Computed values

[PBE] YCu [Pm-3m], (110) surface, 9.7 Å film: density of states within about 0.2 eV of the Fermi level = 0.827 states/eV per atom
[PBEsol] MnCoGe2 [C2/m]: density of states within about 0.2 eV of the Fermi level = 0.655 states/eV per atom, spin polarisation near the Fermi level = 34.36 %, largest spin moment on one atom = 0.795 μB
[PBEsol] CuSe2 [Pnnm]: density of states within about 0.2 eV of the Fermi level = 0.495 states/eV per atom
[PBEsol] ordered Ge2.5Si1.5C [R3m], (11-20) surface, thickness t = 5.4 Å: density of states within about 0.2 eV of the Fermi level = 0.394 states/eV per atom
[r²SCAN+D3(BJ)-ATM] La3Sc [Imm2], (100) surface, 7.2 Å film: density of states within about 0.2 eV of the Fermi level = 1.514 states/eV per atom
[r²SCAN+rVV10] CaAg intermetallic [Cmcm], (100) surface, thickness t = 8.2 Å (remark: doubtful): density of states within about 0.2 eV of the Fermi level = 0.617 states/eV per atom
[PBE] ordered Hf0.5Zr0.5N [P-6m2]: density of states within about 0.2 eV of the Fermi level = 0.281 states/eV per atom, shear modulus (Hill average) = 157.0 GPa, Young's modulus (Hill average) = 390.6 GPa, elastic constant C11 = 499.0 GPa, elastic constant C12 = 140.6 GPa, elastic constant C13 = 119.7 GPa
[LDA] iron boride FeB [Pnma], (001) surface, thickness t = 3.9 Å (remark: doubtful): density of states within about 0.2 eV of the Fermi level = 0.557 states/eV per atom
[PBE] C1 Si1 [P63/mmc], (10-10) surface, thickness t = 12.4 Å: density of states within about 0.2 eV of the Fermi level = 0.353 states/eV per atom
[WC+SOC] Pt [Fm-3m], (001) surface, 21.8 Å film: density of states within about 0.2 eV of the Fermi level = 1.716 states/eV per atom
[RPBE] anti-CdI2-type Ta2C, (10-10) surface, thickness t = 13.4 Å: density of states within about 0.2 eV of the Fermi level = 0.631 states/eV per atom
[r²SCAN+D3(BJ)+SOC] zirconium tin selenide ZrSnSe4 [P2/m], 2D sheet, 2-layer-thick film: density of states within about 0.2 eV of the Fermi level = 0.170 states/eV per atom
[AM05] ordered In0.5Ga0.5Sb [Cm]: density of states within about 0.2 eV of the Fermi level = 0.369 states/eV per atom
[PBE+D3(BJ)] Se1 Sn1 Te1 [P3m1], 2D sheet, 2-layer-thick film: density of states within about 0.2 eV of the Fermi level = 0.314 states/eV per atom
[r2SCAN] fcc Cs, (110) surface, thickness t = 16.1 Å: density of states within about 0.2 eV of the Fermi level = 1.171 states/eV per atom
[vdW-DF-cx] molybdenum rhenium sulfide MoReS4 [Cm], 2D sheet, layer count 1: density of states within about 0.2 eV of the Fermi level = 0.506 states/eV per atom